| compound | case | method | remark | result |
|---|---|---|---|---|
| amorphous oxide of Ga and Zn in the atomic ratio 1:1 | O atom (bonded to 1 Ga and 2 Zn; 3.45 Å from the defect) at an O vacancy (charge 0; the missing O was bonded to 2 Ga and 1 Zn; nearest metals Ga at 1.7 Å, Zn at 1.9 Å, Ga at 2.9 Å, Ga at 3.0 Å and Ga at 3.6 Å) | r2SCAN | not checked against measurements; a learned potential made the glass; includes a lasting rearrangement of the glass; with the core hole its sign may differ | initial-state chemical shift of the O 1s binding energy from its mean in the defect-free film -0.15 eV; ΔEB(O 1s, initial state) with respect to the same site in the defect-free cell 0.14 eV |
| gas-phase oxidative addition Ir(EtCp)(CO) + CH3OH → IrH(CH3O)(EtCp)(CO) | - | transition-state theory with Eckart tunneling on ωB97M-V//ωB97X-D3(BJ) | this method missed its lab check on rates; needs a change of spin, so may be far slower; overstated, as the saddle lies below the reactants; may be far slower at low pressure; a path in another spin may be far faster; strong spin-orbit coupling is left out | base-10 logarithm of the bimolecular rate constant in cm³ molecule⁻¹ s⁻¹ for the singlet path at 100 °C in the high-pressure limit -10.9; base-10 logarithm of the bimolecular rate constant in cm³ molecule⁻¹ s⁻¹ for the singlet path at 200 °C in the high-pressure limit -11.9; base-10 logarithm of the bimolecular rate constant in cm³ molecule⁻¹ s⁻¹ for the singlet path at 300 °C in the high-pressure limit -12.5; base-10 logarithm of the bimolecular rate constant in cm³ molecule⁻¹ s⁻¹ for the singlet path at 400 °C in the high-pressure limit -12.9 |